Simulation summary

[RPBE//r2SCAN+rVV10] β-Si3N4(0001) with 6.0 NH2 and 6.0 NH per nm², reaction B-N-H* + AlMe3 → B-N-AlMe2* + CH4 (next cycle's ligand exchange; following N-H* + BCl3 → N-BCl2* + HCl and then N-BCl2* + NH3 → N-BCl(NH2)* + HCl and then N-BCl(NH2)* + NH3 → N-B(NH2)2* + HCl; the grafted B is bonded to one NH of the surface), 1.50 nm² cell (remark: r2SCAN+rVV10 missed its lab check on barriers): E_a (from the adsorbed state) = 1.24 eV, TS energy relative to isolated reactants = 0.72 eV, reverse barrier from the adsorbed products = 1.58 eV
[rev-vdW-DF2//r2SCAN+rVV10] hydroxylated monoclinic HfO2 (-111) with terminal OH, bridging OH and H2O densities of 2.3, 2.3 and 2.3 nm⁻² respectively, reaction O-H* + WF6 → O-WF5* + HF (first ligand exchange), periodic cell with a 1.31 nm² cross section (remark: r2SCAN+rVV10 missed its lab check on barriers; a higher saddle may lie on the way): E_a (from the adsorbed state) = 1.00 eV, TS energy relative to isolated reactants = -1.05 eV
[rev-vdW-DF2//r2SCAN+rVV10] α-cristobalite SiO2(101) surface with a single-silanol density of 4.9 nm⁻², reaction O-Co(C5H5)* + H2S → O-Co(SH)* + CpH (co-reactant's ligand exchange; following O-H* + CoCp2 → O-Co(C5H5)* + CpH; the grafted Co is bonded to one O and one OH of the surface), 1.63 nm² slab cell (remark: r2SCAN+rVV10 missed its lab check on barriers; a higher saddle may lie on the way; a spin crossing wasn't calculated; the reference surface isn't in its lowest form): activation barrier from the adsorbed state = 0.53 eV, reverse barrier from the adsorbed products = 0.28 eV, overall activation energy, largest rise from any state to a later one, with desorption included = 1.77 eV
[r2SCAN+rVV10] otherwise H-terminated Ge(001)-(2×1), reaction Si2Cl6(g) → SiCl3* + SiCl3* (dissociative adsorption) at the two atoms of one dimer (bare Ge and bare Ge), 2.56 nm² slab cell (remark: this method missed its lab check on barriers; a higher saddle may lie on the way; a lower path may exist; other bonds change too): activation energy referenced to an intermediate = 2.02 eV, E_TS relative to separated reactants = 0.36 eV, reverse activation barrier E_a(rev) = 2.78 eV
[r2SCAN on r2SCAN+rVV10 geometries] hydrogenated amorphous silicon, with 10% H (modelled as H12Si108), reaction Si-Si + CH3OH → Si-OCH3 + H-Si of one molecule with one Si-Si bond, at one 2.38 Å bond picked as typical, with the attacked Si bonded to 4 Si, and the leaving Si to 4 Si at angles of 96°, 110° and 131° to the bond (remark: barely checked against measurements; a learned potential made the glass; other bonds change too; probably about 0.2 eV too low, to judge by coupled cluster on molecules; the highest of 2 saddles): energy barrier relative to the most stable pre-reaction complex at the bond = 3.01 eV
[rev-vdW-DF2//r2SCAN+rVV10] H:Si(100)-2×1 with both atoms of every dimer singly terminated, reaction Si-H* + GeBr4 → Si-GeBr3* + HBr (ligand exchange on a hydrogen-ended surface), periodic cell with a 1.18 nm² cross section (remark: not checked against measurements): E_a (from the adsorbed state) = 1.37 eV, TS energy relative to isolated reactants = 0.95 eV, reverse barrier from the adsorbed products = 1.43 eV, overall activation energy (maximum energy increase from any state to any later state, including desorption) = 1.37 eV
[ωB97M-V//r2SCAN+rVV10] LiF (100), ligand transfer F* + AlCl(CH3)2 → Cl* + AlF(CH3)2, which hands Cl to a top Li atom (originally bonded to 5 F), lateral cell area of 1.18 nm² (remark: r2SCAN+rVV10 missed its lab check on barriers; no saddle was found): intrinsic activation energy (relative to the adsorbed reactant) = 1.42 eV
[ωB97M-V//r2SCAN+rVV10 with a CCSD(T) cluster correction] diamond(100)-(2×1), with one H on each dimer atom, etch step (*C)CH3 + H(g) → *C• + CH4(g) (H• breaking the last C-C back bond; once the site has reacted with 2 H2), 1.01 nm² cell (remark: this method missed its lab check on barriers; semilocal DFT tends to lower or remove radicals' barriers): intrinsic activation energy (relative to the adsorbed reactant) = 0.61 eV, transition state energy with respect to the separated reactants = 0.62 eV, overall energy barrier, desorption included (largest energy rise from any state to any later state) = 0.62 eV
[r2SCAN+rVV10] α-Al2O3(0001) slab with a fluorinated surface holding 10.2 F per nm², ligand transfer F* + Si(CH3)3(NMe2) → NMe2* + SiF(CH3)3, which hands NMe2 to a top Al atom (originally bonded to 2 O and 2 F), lateral cell area of 1.37 nm² (remark: this method missed its lab check on barriers; the starting site has a lower form): intrinsic activation energy (relative to the adsorbed reactant) = 1.24 eV, transition state energy with respect to the separated reactants = -0.42 eV, reverse barrier from the adsorbed products = 0.22 eV, overall energy barrier, desorption included (largest energy rise from any state to any later state) = 1.37 eV
[r2SCAN+rVV10] clean GaAs(001)-c(4×4)β surface, reaction SbH3(g) → SbH2* + H* (dissociative adsorption) at the two atoms of one dimer (bare As and bare As), for the centre dimer of a block in a cell of 1.28 nm² (remark: this method missed its lab check on barriers): activation barrier from the adsorbed state = 1.37 eV, E_TS relative to separated reactants = 1.05 eV, energetic span δE, max(E_j − E_i) with state j after state i = 1.37 eV
[RPBE//r2SCAN+rVV10] (0001) surface of InN, hydrogen-terminated away from the reaction site, reaction GaCl3(g) + NH2* → NH(GaCl2)* + HCl(g) (exchange with a surface group; the two bonds swap partners) at a surface In atom, 3/4 ML H, with an H-terminated In neighbour, 1.30 nm² supercell (remark: not checked against measurements; other bonds change too; the saddle may be that of another motion; the surface rearranged as it relaxed): activation energy referenced to an intermediate = 2.24 eV, E_TS relative to separated reactants = 0.46 eV, reverse barrier from an intermediate = 1.05 eV, overall activation energy, largest rise from any state to a later one, with desorption included = 2.24 eV
[rev-vdW-DF2//r2SCAN+rVV10] zinc-blende ZnS(110), with one H2S for each top Zn, a third of them split into SH and H, etch step *Zn + *SH + HCl(g) → *Zn-Cl + H2S(g) (HCl turning SH into H2S), 1.22 nm² cell (remark: not checked against measurements; the reference surface relaxed to a lower form): intrinsic activation energy (relative to the adsorbed reactant) = 0.41 eV, transition state energy with respect to the separated reactants = 0.08 eV, reverse barrier from an intermediate = 0.04 eV
[r2SCAN+rVV10] clean AlAs(001)-c(4×4)β, reaction AsH3(g) → AsH2* + H* (dissociative adsorption) at the two atoms of one dimer (bare As and bare As), site on the central dimer of its block, 1.28 nm² cell (remark: this method missed its lab check on barriers): E_a (from the adsorbed state) = 1.63 eV, TS energy relative to isolated reactants = 1.36 eV, overall barrier height, max(E_j − E_i) over all states i and later states j = 1.63 eV
[r2SCAN+rVV10] Si0.5Ge0.5(100) (2×1) reconstruction with one F on each atom of the dimers, etch step (*Ge)GeF3 → *GeF + GeF2(g) (GeF2 leaving; once the site has reacted with 2 F2), lateral cell area of 1.22 nm² (remark: this method missed its lab check on barriers; one random arrangement of the alloy; other bonds change too): E_act = 1.23 eV, reverse barrier from an intermediate = 0.83 eV, overall energy barrier, desorption included (largest energy rise from any state to any later state) = 1.56 eV
[r2SCAN+rVV10] amorphous SiOₓ with x = 1.75 (modelled as Si40O70), reaction Si-Si + NH3 → Si-NH2 + H-Si of one molecule with one Si-Si bond, mean over 3 typical bonds (remark: barely checked against measurements; the glass is a bond-switching model; probably about 0.2 eV too low, to judge by coupled cluster on molecules; many such bonds gave no path; at some sites the search may have missed a lower form; at some sites it includes the molecule's move from another atom, where it may react more easily): energy barrier relative to the most stable pre-reaction complex at the bond = 2.93 eV
[RPBE//r2SCAN+rVV10] hydroxylated β-Ga2O3(010) surface (5.8 terminal OH nm⁻², 5.8 bridging OH nm⁻²), reaction O-Sn(tBu)(NMe2)2* + H2O → O-Sn(tBu)(NMe2)(OH)* + HNMe2 (co-reactant's ligand exchange; following O-H* + Sn(tBu)(NMe2)3 → O-Sn(tBu)(NMe2)2* + HNMe2; the grafted Sn is bonded to one O and one OH of the surface), 1.37 nm² slab cell (remark: r2SCAN+rVV10 missed its lab check on barriers; a higher saddle may lie on the way; a lower path may exist; the barrier may be largely the molecule's release from another site): activation barrier from the adsorbed state = 0.25 eV, E_TS relative to separated reactants = 0.22 eV, reverse barrier from the adsorbed products = 0.48 eV
[HSE06-D3(BJ)//r2SCAN+rVV10] bare AlN(10-10), reaction WF6 → WF5* + F* (dissociative adsorption), 0.93 nm² cell (remark: r2SCAN+rVV10 missed its lab check on barriers; a lower path may exist): activation barrier from the adsorbed state = 0.01 eV, E_TS relative to separated reactants = -4.00 eV
[r2SCAN+rVV10] amorphous SiBCN with 8% H (modelled as Si28B24N54C8H10), reaction Si-N + CH3OH → Si-OCH3 + H-N of one molecule with one Si-N bond, at the bond with the lowest transition state found (remark: barely checked against measurements; the glass is a bond-switching model; this glass's gap and easiest reactions may be those of defects; probably about 0.2 eV too low, to judge by coupled cluster on molecules): energy barrier relative to the most stable pre-reaction complex at the bond = 0.43 eV
[HSE06-D3(BJ)//r2SCAN+rVV10 with a ωB97M-V cluster correction] otherwise H-covered Ge(001)-2×1, reaction SiCl4(g) → SiCl3* + Cl* (dissociative adsorption; SiCl3 goes to the Ge atom and Cl to the Sn atom) at neighbouring atoms of two dimers in one row (bare Ge and bare Sn), 2.56 nm² cell (remark: r2SCAN+rVV10 missed its lab check on barriers; a lower path may exist): activation barrier from the adsorbed state = 0.67 eV, E_TS relative to separated reactants = 0.06 eV, reverse barrier (largest rise from a minimum to a saddle) = 2.07 eV, energetic span δE, max(E_j − E_i) with state j after state i = 0.67 eV
[ωB97M-V//r2SCAN+rVV10] clean InP (111)A substrate with the (2×2) surface structure, reaction Si2H6(g) → SiH3* + SiH3* (dissociative adsorption; SiH3 goes to the In atom and SiH3 to the P atom) at two bonded surface atoms (bare In and bare P), 1.80 nm² slab cell (remark: r2SCAN+rVV10 missed its lab check on barriers): activation barrier from the adsorbed state = 1.58 eV, E_TS relative to separated reactants = 1.08 eV, reverse activation barrier E_a(rev) = 1.66 eV, energetic span δE, max(E_j − E_i) with state j after state i = 1.58 eV
[HSE06-D3(BJ)//r2SCAN+rVV10] MgF2 (110), ligand transfer F* + AlCl(CH3)2 → CH3* + AlFCl(CH3), which hands CH3 to a top Mg atom (originally bonded to 5 F), lateral cell area of 1.58 nm² (remark: r2SCAN+rVV10 missed its lab check on barriers; a higher saddle may lie on the way; a lower path may exist; the barrier may be largely the molecule's release from another site; the saddle may be that of another motion): intrinsic activation energy (relative to the adsorbed reactant) = 1.66 eV, transition state energy with respect to the separated reactants = -0.34 eV, reverse barrier from the adsorbed products = 0.34 eV
[r2SCAN+rVV10] amorphous Ta3N5, reaction Ta-N + H2 → Ta-H + H-N of one molecule with one Ta-N bond, at one 2.18 Å bond picked as typical, with the attacked Ta bonded to 6 N, and the leaving N to 3 Ta at angles of 92° and 95° to the bond (remark: barely checked against measurements; a learned potential made the glass; probably about 0.2 eV too low, to judge by coupled cluster on molecules; the search is unsure in glasses with a metal; includes the molecule's move from another atom, where it may react more easily; the attacked bond doesn't fully break): energy barrier relative to the most stable pre-reaction complex at the bond = 0.59 eV
[RPBE//r2SCAN+rVV10] clean (110) surface of GaSb, etch step (*Sb)2(*SbH)GaCl → the surface without it + GaCl(g) (GaCl leaving; once the site has reacted with 1 HCl), lateral cell area of 1.58 nm² (remark: not checked against measurements; it's only for a move to another site; the saddle may be that of another motion): E_act = 1.47 eV, reverse barrier from the adsorbed products = 0.93 eV, overall energy barrier, desorption included (largest energy rise from any state to any later state) = 1.47 eV
[rev-vdW-DF2//r2SCAN+rVV10] clean (100) surface of MgO, ligand transfer O* + CH3COCl → O-CO(CH3)* + Cl*, which hands Cl to a top Mg atom (originally bonded to 5 O), lateral cell area of 1.41 nm² (remark: not checked against measurements): intrinsic activation energy (relative to the adsorbed reactant) = 0.12 eV, transition state energy with respect to the separated reactants = -0.29 eV, barrier height for the reverse reaction = 0.89 eV, highest overall barrier between any state and a later state on the energy profile = 0.12 eV
[HSE06-D3(BJ)//r2SCAN+rVV10] hydroxylated bixbyite In2O3(111), OH_br density = 3.4 nm⁻² (br = bridging), reaction O-H* + O-InMe(dmp)* → (O)2In(dmp)* + CH4 (later ligand exchange; following O-H* + InMe2(dmp) → O-InMe(dmp)* + CH4; the grafted In is bonded to one O and one OH of the surface; dmp = 3-dimethylaminopropyl), 1.78 nm² slab cell (remark: r2SCAN+rVV10 missed its lab check on barriers; a lower path may exist; may be largely strain): E_act = 1.95 eV, reverse barrier from an intermediate = 0.73 eV
[HSE06-D3(BJ)//r2SCAN+rVV10] otherwise unpassivated AlSb(110) surface, reaction H* + H* → H2(g) (recombinative desorption) at two top atoms that face each other across a trough (Al-H and Sb-H), 1.61 nm² slab cell (remark: r2SCAN+rVV10 missed its lab check on barriers): E_act = 0.72 eV, reverse barrier from the adsorbed products = 1.09 eV
[RPBE//r2SCAN+rVV10] hydroxylated anatase TiO2(001) with 4.7×10¹⁴ cm⁻² terminal OH groups, reaction O-Ti(NMe2)3* → O-TiH(NMe2)2* + MeN=CH2 (β-hydride elimination; following O-H* + Ti(NMe2)4 → O-Ti(NMe2)3* + HNMe2; the grafted Ti is bonded to one O of the surface), 1.28 nm² slab cell (remark: not checked against measurements; the saddle may be that of another motion; the starting surface has a lower form): E_act = 2.25 eV, reverse barrier from the adsorbed products = 0.36 eV, overall activation energy, largest rise from any state to a later one, with desorption included = 2.25 eV
[r2SCAN+rVV10] pristine (110) facet of GaP, reaction H2S(g) → SH* + H* (dissociative adsorption; SH goes to the Ga atom and H to the P atom) at two bonded surface atoms (bare Ga and bare P), periodic cell with a 1.25 nm² cross section (remark: this method missed its lab check on barriers): E_a (from the adsorbed state) = 0.87 eV, TS energy relative to isolated reactants = -0.09 eV, reverse activation barrier E_a,r = 1.15 eV
[r2SCAN+rVV10] α-AlF3(01-12) decorated with a single added AlF3 unit, ligand transfer F* + Al(CH3)3 → CH3* + AlF(CH3)2, which hands CH3 to the added Al atom (originally bonded to 5 F; already with 2 CH3 in place of as many F), lateral cell area of 1.92 nm² (remark: this method missed its lab check on barriers; a lower path may exist; other bonds change too; the saddle may be that of another motion): intrinsic activation energy (relative to the adsorbed reactant) = 1.91 eV, transition state energy with respect to the separated reactants = -0.09 eV, reverse barrier from the adsorbed products = 1.05 eV